InGa3P3As (space group Cm), -3% biaxial strain in the (001) plane by GFN1-xTB (tight binding) -> ΔE vs. the undeformed cell 15.77 meV/atom, mean biaxial stress (tension positive) -3.697 GPa
ideal beta-cristobalite germanium oxide (space group Fd-3m) by GW (G₀W₀@LDA) -> computed E_g^dir 6.274 eV [experiment: GeO2 (rutile, P42/mnm): band gap 4.68 eV]